the gas-phase reaction Y(NEt2)3 → Y(NEt2)2 + NEt2 by PBE0-D3(BJ) (remark: not checked against measurements) => reaction enthalpy for bond cleavage at 298 K 345.9 kJ/mol, ΔS(298 K, 1 bar) for the reaction 216 J/(mol K)
gas-phase reaction MoI5 → MoI4 + I by r²SCAN-D4//PBE0-D3(BJ) => reaction enthalpy for bond cleavage at 298 K 69.5 kJ/mol
gas-phase reaction InEtCl2 → InCl2 + Et by CCSD(T)//PBE0-D3(BJ) (remark: not checked against measurements) => reaction enthalpy for bond cleavage at 298 K 247.1 kJ/mol
gas-phase reaction InMe3(SMe2) → InMe3 + Me2S by PBE0-D3(BJ) (remark: this method missed its lab check) => reaction enthalpy for bond cleavage at 298 K 55.3 kJ/mol, ΔS(298 K, 1 bar) for the reaction 149 J/(mol K)